Crystal & Symmetry & Theory & Result & measured \\
\hline
BaSrTcO5 & Pnma & DFT-r2SCAN & bulk elastic modulus 95 GPa & - \\
ordered BaTe$_{0.5}$Se$_{2.5}$ & Pmmn, No. 59 & DFT-r2SCAN & volume 29.8 Å3/atom & - \\
MgZnO2 & Pmmn & DFT-HSE06 & calculated band-gap energy 4.31 eV & Mg0.5Zn0.5O (alloy): band gap = 4.5 eV (film, metastable solid solution) \\
NiAl$_{6}$TiO$_{12}$ & R$\bar{3}$, No. 148 & r²SCANh & density ρ 4.33 g/cm3; E$_{hull}$ (compound itself excluded from the hull) 41 meV per atom & - \\